Q: What does r²SCAN give for hexagonal Pt₂PbSn [P6̄m2]?
A: The volume is 21 Å³ per atom.

Q: What does r²SCAN give for rhombohedral LaAuO₂(011̄2) surface [R3̄m]?
A: The IP is 4.8 eV.